Simulation summary

1. GeN2S2O8F6 in C2/m: BSE on r²SCAN linear dichroism of the N K edge 25.46 Mb, depth of the N K edge's first peak under the conduction band by the Bethe-Salpeter equation 6.6 eV
2. CaAl3(NO2)F12 in Cmcm: BSE on r²SCAN linear dichroism of the N K edge 23.34 Mb, depth of the N K edge's first peak under the conduction band by the Bethe-Salpeter equation 10 eV
3. NdNOF4 in P21/m: BSE on r²SCAN linear dichroism of the N K edge 25.94 Mb, depth of the N K edge's first peak under the conduction band by the Bethe-Salpeter equation 6.9 eV
4. SiNF7 in R3m: BSE on r²SCAN linear dichroism of the N K edge 18.13 Mb, depth of the N K edge's first peak under the conduction band by the Bethe-Salpeter equation 9.3 eV